Computed values

CdGeO3 in R-3c
functional: LDA (VWN)
CBM effective mass: 0.18 m_0

MgHg2Zn3Te6 (magnesium mercury zinc telluride) in P3m1, -3.6% biaxial strain parallel to (10-10)
functional: DFT-PBEsol
remark: doubtful: the gap is so narrow that the bands may be inverted
CBM effective mass: 0.05 m_0

C4H9Cl2F3O3PSSb in P2_1/c
functional: vdW-DF-cx
CBM effective mass: 3.02 m_0

MgVO3 (magnesium vanadium oxide) in Cmcm, +2.4% (100) biaxial strain, out-of-plane dimension fixed
functional: DFT-r2SCAN
CBM effective mass: 2.32 m_0

C14H22CuN4 in P-1
functional: SOGGA11
remark: doubtful
CBM effective mass: 8.52 m_0

HfCaSiGeO7 in P1
functional: DFT-PBEsol
CBM effective mass: 0.50 m_0

SnSe (tin selenide) in P2_1/m, under uniaxial strain of -1% in the [100] direction
functional: rVV10
remark: doubtful
CBM effective mass: 0.21 m_0

ordered Ga0.5Al0.5P0.25As0.75 in P3m1, under uniaxial strain of +1% in the [0001] direction
functional: PBEsol+D3(BJ)
CBM effective mass: 0.31 m_0

Li2NbVTe4 (lithium niobium vanadium telluride) in P-6m2
functional: DFT-PBEsol
CBM effective mass: 0.96 m_0

Ba3ZnSe4 in R-3c
functional: SG4
CBM effective mass: 0.80 m_0

TlMnF3 (thallium manganese fluoride) in Pm-3m, under uniaxial strain of +2% in the [001] direction
functional: mBJ
CBM effective mass: 0.53 m_0

GaS (gallium sulfide) in R-3m, under uniaxial strain of +1.2% in the [11-20] direction
functional: rev-vdW-DF2
CBM effective mass: 0.18 m_0

Pb2SnSTe2 in C2/m, C2/m ordered phase
functional: DFT-r2SCAN
remark: doubtful: the gap is so narrow that the bands may be inverted
CBM effective mass: 0.15 m_0

C2H6IAs in Pbca
functional: r2SCAN+D3(BJ)
CBM effective mass: 1.22 m_0

Pb2HfS4 (lead hafnium sulfide) in Pbam
functional: DFT (LDA)
CBM effective mass: 0.50 m_0

LiAlS2 (lithium aluminum sulfide) in R3m
functional: DFT-r2SCAN
CBM effective mass: 0.38 m_0

Al3Ga4P3As4 in Imm2
functional: BLYP+D3(BJ)
CBM effective mass: 0.15 m_0

C2N2 in Pbca, at 2 GPa
functional: DFT (LDA)
CBM effective mass: 1.96 m_0

HgPbS2 (mercury lead sulfide) in P-4m2
functional: DFT-PBEsol
CBM effective mass: 0.26 m_0

SrMg3PbN4 (strontium magnesium lead nitride) in Cm
functional: MS-PBEl
CBM effective mass: 0.14 m_0

TiW2O8 (titanium tungsten oxide) in P-3m1
functional: rev-vdW-DF2
CBM effective mass: 0.87 m_0

BN in P42/mnm
functional: DFT-r2SCAN
CBM effective mass: 0.42 m_0

AlSbSe in P2_1/m, keeping the AlAsSe lattice
functional: r2SCAN+D3(BJ)
CBM effective mass: 0.57 m_0

CaNbVO6 (calcium niobium vanadium oxide) in Cm, shear strain of +3% between the [010] and [100] directions
functional: DFT-PBEsol
remark: doubtful
CBM effective mass: 2.47 m_0